Computed values

## Al/Rh-terminated RhAl(110) with adsorbed RhI3
RPBE//rev-vdW-DF2 results
remark: the same calculation in rev-vdW-DF2 missed its lab check; some starts fell apart, so it may be short-lived
adsorption energy (negative if bound): -4.37 eV
formation energy (against Rh(s), HI(g) and H2(g)): -3.64 eV